Task: estimate the PET-OMat-S (machine-learned potential) result for WMoSeTeS2 (P3m1, #156) (remark: doubtful: it includes the strain energy of another functional's geometry).
Answer: energy of mixing from WMoSeTe3 and WMoSeS3 in the P3m1 structure 17.50 meV/atom